Calculated properties

the 180° domain wall on (010) in polar orthorhombic (Pca21) ZrO2 (with the tetragonal pattern reversed and the polar layers shifted by half a cell, at -3% biaxial strain across the polar axis) was studied in r²SCAN+rVV10, where its d_mean(Zr) inside a domain equals 2.135 Å, its mean bond length of Zr at the wall equals 2.171 Å and its mean bond length l_av of Zr at the top of the barrier to domain-wall motion equals 2.171 Å.